Calculated properties

Crystal  Space group  Functional  Remark  Mixing enthalpy with respect to F4̄3m KBaHgBi and F4̄3m KBaHgSb [meV per atom]
K₂Ba₂Hg₂BiSb  P4̄m2  r²SCAN+D3(BJ)  doubtful: it includes the strain energy of another functional's geometry  0.087